Simulation summary

Calculations on the 13 O atoms (those within 4 Å of the defect) at an O vacancy (charge 0; the missing O was bonded to 2 Ga and 1 Zn; nearest metals Ga at 1.4 Å, Zn at 1.4 Å, Ga at 2.1 Å, Zn at 3.5 Å and Zn at 3.6 Å) in InGaZnO4 quenched into the amorphous state at 3 K ps⁻¹ with r2SCAN meta-GGA (remark: not checked against measurements; a learned potential made the glass) yield a mean O 1s binding energy shift in the initial-state approximation, relative to the same atoms without the defect of -0.14 eV.